Ni₂Cu₄SiGeO₁₀ (space group #8) by DFT (r2SCAN) (remark: doubtful: two programs disagree under PBEsol) -> net spin moment 0.4 Bohr magnetons per atom
Cd₅MgSe₆ (space group #189) by vdW-DF-cx -> mean atomic volume 27 Å³ per atom
Pd₃Co₂Fe₂ (space group #160), (0001) biaxial strain, ε = +2.4% by PBEsol+DMFT -> largest long-lived d-shell local moment in the paramagnetic state 2.658 μB, maximum instantaneous local moment of a d shell 2.860 μB
PdMnSeS₃ (space group #8), +1.6% [010] uniaxial strain by rev-vdW-DF2 -> calculated bandgap 0.0 eV
AgLaSeSO₈ (space group #156), (0001) biaxial strain, ε = -2.4% by PET-MAD-S 1.6 (machine-learned potential) -> mean atomic volume 15 Å³ per atom
Hg₂Cu₉Ge (space group #123), lattice fixed to that of Cu₉Zn₂Ge by HISS -> DOS within ~0.4 eV of EF 0.173 states/eV per atom
Y2In3GaN6 (space group P4mm), at 5 GPa by SCAN -> DOS within ~0.4 eV of EF 0.181 states/eV per atom
SnIn₂GeTe₄ (space group #10) by SOGGA -> ΔEf -0.2 eV per atom
Li₁₂As₂BiP (space group #44), -2.4% [010] uniaxial strain by AK13 (remark: doubtful) -> directionally averaged hole effective mass (harmonic mean) 0.527 m₀
Ca4Rh2Au2CN (space group I4/mmm) by DFT (r2SCAN) -> elastic constant C33 323.0 GPa, elastic constant C44 26.37 GPa, Hill-averaged Poisson ratio 0.284, longitudinal sound velocity vl (polycrystalline) 4.546 km s⁻¹, transverse sound velocity vt of the polycrystalline aggregate 2.498 km s⁻¹, elastic Debye temperature θD 309.0 K
Ni₂UB₂C (space group #139) by DFT (PBEsol) -> calculated bandgap 0.0 eV
cubic VSrO₃ by hybrid DFT (HSE06) -> DOS within ~0.2 eV of EF 0.243 states/eV per atom